{"formula": "N on O's site with added F near the interface of amorphous Al2O3 on amorphous InGaZnO4", "case": "0.2 Å into the amorphous InGaZnO4 from interface 1", "xc": "r2SCAN", "remark": "one site in one model; includes a wider rearrangement of the stack; its depth differs with its charge; not checked against measurements", "F dissociation energy to interstitial F 6.3 Å into a-InGaZnO4, EF at the VBM of a-InGaZnO4 [eV]": 2.62, "binding energy (positive if bound) relative to interstitial F 6.3 Å into the amorphous InGaZnO4, Fermi level at mid-gap of amorphous InGaZnO4 [eV]": 2.64, "energy to release F to an interstitial site 6.3 Å into amorphous InGaZnO4, Fermi level at the CBM of amorphous InGaZnO4 [eV]": 0.16}